DFT results

compound & space group & theory & result \\
\hline
francium cadmium sulfide (Fr$_2$CdS$_2$) & No. 72 & r2SCAN+rVV10 & volume 36 Å³/atom \\
Rh$_2$LaGeN & No. 63 & r²SCAN & elastic modulus c$_{44}$ 47.5 GPa; elastic modulus c$_{55}$ 81.0 GPa; elastic modulus c$_{66}$ 62.6 GPa \\
Li7USe6 & R3 & r²SCAN & effective mass of electrons 13.00 mₑ \\
Tb$_2$O$_5$C & No. 63 & r²SCAN & effective mass of electrons 1.10 mₑ \\